First-principles data

compound & space group & theory & volume [Å³ per atom] \\
\hline
Ti2V2C7S8 & P3 & r²SCAN & 15.8 \\
Ni$_2$TaSi & I4/mmm & r²SCAN & 12.6 \\
Hf$_3$B & P6$_3$/mcm & r²SCAN & 18.8 \\
Mn$_2$Rh$_2$S$_5$ & C2/c & r2SCAN+rVV10 & 16.4 \\